crystal	symmetry	system	functional	remark	ballistic conductance per width (Fermi level shifted by -0.2 eV) [G₀/nm]	ballistic conductance per width (Fermi level shifted by -0.1 eV) [G₀/nm]	ballistic conductance per width (Fermi level shifted by +0.1 eV) [G₀/nm]	ballistic conductance per width (Fermi level shifted by +0.2 eV) [G₀/nm]
Mo	Im-3m	freestanding 2.23-nm-thick (110)-oriented thin film, 10 atomic layers thick, [001] transport direction, T = 300 K	PBEsol + non-self-consistent spin-orbit coupling on rescaled r2SCAN geometries	not checked against measurements	37.6	37.5	38.8	41.7